DFT results

compound; space group; system; theory; result; expt.
ReCo7Pd24 (100); Pm-3m; -; DFT-r2SCAN; E_surf 1.75 J m⁻²; -
Na2Ca3Al2F14; I213; -; r2SCAN+rVV10, Reuss's bound at 300 K; r2SCAN Reuss-averaged bulk modulus at 300 K 60.0 GPa; -
CaAl(HPO4)(PO4)·2H2O; P21; -; r2SCAN+rVV10; "mass per unit volume 2.38 g/cm^3; energy relative to competing phases 35 meV per atom; E_coh 5.01 eV per atom"; -
Sr2PdIn3; Cm; neutral vacant palladium site (Va_Pd), Pd-rich regime; DFT-r2SCAN; E_form 1.67 eV; -
Sc6SiS4; Cmcm; -; DFT-r2SCAN; formation energy per atom -1.72 eV per atom; -
CoMnO4; Pmc21; -; r2SCAN+U+rVV10; formation energy per atom -1.28 eV per atom; -
Cu2MgSnS4; I-42m; -; r2SCANh; "calculated smallest direct band-gap energy Eg,dir 1.37 eV; calculated energy gap including spin-orbit interaction 1.35 eV; mass per unit volume 4.02 g/cm^3; energy relative to competing phases -2 meV per atom"; band gap 1.6 eV
Mn12Ge5; C2/m; -; DFT-r2SCAN; net spin moment 0.00 μ_B/atom; -
ReTe2 (rhenium ditelluride); P-1; iron interstitial (Fe_i); the study of a defect (r2SCAN+rVV10, against HSE06's band edges); "ΔEf of the defect at midgap under optimal growth conditions for its formation 2.21 eV; midgap interstitial formation energy E_form relative to the elemental phase 2.21 eV"; -
MgNiIn; P63/mmc; -; DFT-r2SCAN; "rigidity modulus 33 GPa; Young modulus 88 GPa"; -
Mo4Ni2N (331); Fd-3m; spin-paired calculation; DFT-r2SCAN; E_surf 2.85 J m⁻²; -
Li2MnZr6Cl15; I4/mmm; -; r2SCAN+rVV10; formation energy per atom -1.98 eV per atom; -